SrCaCuSF3 (space group P4/nmm)
functional: HSE06
calculated band gap: 2.82 eV

HfS2 (space group Ibam)
functional: HSE06
calculated band gap: 2.02 eV
observed: HfS2 (phase not stated): band gap = 2.0 eV (bulk)

orthorhombic RbBa2YTe4 (rubidium barium yttrium telluride) (space group Cmmm)
functional: HSE06
calculated band gap: 2.15 eV

orthorhombic Al2 Cu1 Li1 S5 Zn1 (space group C2221)
functional: HSE06
calculated band gap: 3.17 eV

Li2SrO2 (space group P-3m1)
functional: HSE06
calculated band gap: 5.79 eV

monoclinic Ge1 Se2 (space group P21/c)
functional: r2SCAN+rVV10
calculated band gap: 1.51 eV
observed: Ge1 Se2 (amorphous): optical gap = 2.2 eV (optical absorption)

cubic Co2TaSi (cobalt tantalum silicide) (space group Fm-3m)
functional: r²SCAN
calculated band gap: 0.00 eV

tetragonal TlCa3InTe4 (thallium calcium indium telluride) (space group P4/nmm)
functional: r²SCAN
calculated band gap: 0.00 eV

rhombohedral Na3Zn4InF12 (sodium zinc indium fluoride) (space group R3)
functional: HSE06
calculated band gap: 4.73 eV

tetragonal O4 Sb2 Zn1 (space group P42/mbc)
functional: HSE06
calculated band gap: 3.56 eV

LuY2AlO6 (space group P21/c)
functional: HSE06
calculated band gap: 6.56 eV

trigonal Ti2VC3 (titanium vanadium carbide) (space group P-3m1)
functional: r²SCAN
calculated band gap: 0.00 eV

AgIn3As2Te2 (space group P-4m2)
functional: HSE06
calculated band gap: 0.42 eV

triclinic F40 Li1 Ni7 Ti1 Y7 (space group P1)
functional: HSE06
calculated band gap: 4.02 eV

V2W3O12 (space group Pbcn)
functional: HSE06
calculated band gap: 2.53 eV

cubic Li2PdS (lithium palladium sulfide) (space group F-43m)
functional: HSE06 with spin-orbit coupling
calculated band gap: 0.08 eV

As2S3 (space group I213)
functional: G0W0 with spin-orbit coupling
calculated band gap: 3.73 eV
observed: As2S3 (amorphous): optical gap = 2.32 eV (298 K, Tauc gap)

triclinic B16 Cu15 H1 S1 Se31 (space group P1)
functional: r2SCANh
calculated band gap: 2.31 eV

orthorhombic CrTi2O5 (chromium titanium oxide) (space group Cmcm)
functional: HSE06
calculated band gap: 1.16 eV

Hf2ZrC3 (space group P-3m1)
functional: r²SCAN
calculated band gap: 0.00 eV

triclinic As2 In6 S1 Se5 (space group P1)
functional: r2SCAN+rVV10
calculated band gap: 0.92 eV

rhombohedral PmAlO3 (promethium aluminum oxide) (space group R-3c)
functional: HSE06
remark: 4f levels left out
calculated band gap: 6.01 eV

Hf3SiS8 (space group C2/m)
functional: HSE06
calculated band gap: 2.04 eV

AlSbTe3 (space group R3m)
functional: HSE06 with spin-orbit coupling
calculated band gap: 0.84 eV